Simulation summary

tetragonal Cs2TeCl4Br2(100) slab in I4/mmm, 15.1 Å film; r2SCAN; theoretical band gap 2.6 eV
tetragonal GaPtAg6 in P4/mmm; PET-MAD-S 1.6 (machine-learned potential); energy of mixing from PtAg3 and GaAg3 in the Pm-3m structure -4.888 meV/atom
triclinic Ta3Mo in P-1, neutral V_Ta (site 3 of 3), 32-atom cell, Ta-rich; MS-PBEl (remark: doubtful: it includes the strain energy of another functional's geometry); formation energy 3.5 eV
rhombohedral VCo2Si3(11-20) slab in R3m, 7.5 Å film; PBEsol; density of states within about 0.2 eV of the Fermi level 0.676 states/eV per atom
tetragonal Zn2SnSe4 in I-42m, neutral V_Se, 35-atom cell; HSE06; theoretical widest gap near the Fermi level 1.951 eV; theoretical gap between filled and empty levels 1.951 eV
trigonal Pt2Ge in P31m, W_Pt (11-fold site), 1 in 18; optB88-vdW; density of states within about 0.4 eV of the Fermi level 0.344 states/eV per atom
tetragonal TiAl3 (titanium trialuminide) in I4/mmm, Zr_Ti (site 1 of 2), 25% Zr; r2SCAN; density of states within about 0.4 eV of the Fermi level 0.346 states/eV per atom
rhombohedral La6ZrO12 in R-3; PBEsol; density of states within about 0.4 eV of the Fermi level 1.018 states/eV per atom
orthorhombic Hf2Ti2Al3 in Cmmm; optB88-vdW; density of states within about 0.4 eV of the Fermi level 0.619 states/eV per atom
rhombohedral LiTi3O6 in R3, neutral Li_Ti (site 3 of 3), 40-atom cell, from the pure elements; HSE06 (remark: doubtful: it includes the strain energy of another functional's geometry); formation energy 0.8 eV
MoSSe, P substituting for S in a sheet, 1 in 12; LDA (remark: doubtful); ionization potential 6.0 eV
Heusler MnCo2Si; PBEsol+DMFT; largest lasting moment of a d shell in the paramagnet 3.276 μB; largest instantaneous moment of a d shell 3.479 μB
TiNi2Cu in P4/mmm, Pt substituting for Ni, 12.5% Pt; PBEsol; density of states within about 0.4 eV of the Fermi level 0.526 states/eV per atom
monoclinic PdSnS4 in C2/m, P_S (next to 1 Pd and 2 Sn), 1 in 36; BEEF-vdW (remark: doubtful: the moment doesn't fit the electron count, so bands are partly filled on this k-mesh); net spin moment of the cell 0.750 μB; largest spin moment on one atom 0.171 μB
CeSb in Fm-3m, (110) surface, 13.3 Å film; PBEsol+SOC; work function 3.3 eV
monoclinic Na2HOBr(010) slab in P2_1/m, 7.4 Å film; HLE16; electron affinity 1.7 eV